Simulation summary

tetragonal IrPdNi4Ge4Si2 (I4mm, No. 107), under biaxial strain of +2.4% in the (100) plane by SOGGA -> density of states within about 0.4 eV of the Fermi level 0.495 states/eV per atom
alpha-oxygen (O), relaxed from C2/m by optB86b-vdW -> shear modulus (Hill average) 2.39 GPa, Young's modulus (Hill average) 6.31 GPa, largest spin moment on one atom 0.812 μB, Poisson's ratio (Hill average) 0.322
trigonal SnBi4S7 (P-3m1, No. 164) by LDA -> calculated smallest direct gap 0.558 eV
Ru2NiCuAl6 (Amm2) by r²SCAN -> lattice constant a 4.317 Å, lattice constant b 4.319 Å, lattice constant c 14.28 Å, density 6.064 g/cm³, mean distance to the nearest neighbour 2.520 Å